DFT results

Task: estimate the DD-r2SCANH result for magnesium metasilicate (MgSiO₃) [#72] (+2.25% shear strain between [001] and [010]).
Answer: calculated minimum direct band gap 9.236 eV
Experimentally, unstrained MgSiO3 (enstatite, Pbca) has a band gap of 8.8 eV (300 K, normal-incidence specular reflectance).

Q: What does r2SCAN+SOC give for AgCNS [#160]?
A: The calculated minimum direct band gap is 2.968 eV.

Task: estimate the hybrid DFT (HSE06) result for Fr₂RbH₃ [#139] (-3% biaxial strain in the (100) plane, other dimensions held).
Answer: calculated minimum direct band gap 2.994 eV

Q: What does GW (G₀W₀@r2SCAN) give for BeZn₃S₂Se₂ [#38]?
A: The calculated minimum direct band gap is 3.438 eV.

Task: estimate the GLLB-SC result for CdCN2 [I-42d].
Answer: calculated minimum direct band gap 4.875 eV

Q: What does DFT-PBEsol give for RbCl₂ [#12] (on the lattice of CsCl2)?
A: The calculated minimum direct band gap is 2.785 eV.

Q: What does B3LYP give for MgZnSeS [#1] (-2.4% biaxial strain in the (001) plane)?
A: The calculated minimum direct band gap is 3.233 eV.

Q: What does MS2 give for ZnGa₂SeSTe₂ [#1] (-1% biaxial strain in the (100) plane)?
A: The calculated minimum direct band gap is 1.627 eV.